[DD-PBE0 on HSE06 geometries] monoclinic gallium oxide, Ca–Cl defect pair (Ca_Ga–Cl_O), charge +1, spin 1/2, on the O site with 3 Ga at a mean 1.91 Å and the Ga site with 6 O at a mean 2.00 Å, about C1 symmetry, nucleus: Cl with 2 Ga at 2.24 to 2.41 Å and 1 Ca at 2.55 Å, part of the defect, 3.39 Å from the atom with the most spin: quadrupole coupling eQVzz/h of ³⁵Cl = -20.3 MHz, net spin on the atom (in its Voronoi cell) = 0.000 electrons
[DD-PBE0 on HSE06 geometries] alpha-alumina, Cl–Ga defect pair (Cl_O–Ga_Al), charge 0, spin 1/2, about C1 symmetry, nucleus: Cl with 3 Al at 2.13 to 2.23 Å and 1 Ga at 2.43 Å, part of the defect, 2.43 Å from the atom with the most spin (remark: this charge is never the stable one; the sign means little, as η is near 1): quadrupole coupling eQVzz/h of ³⁵Cl = 14.2 MHz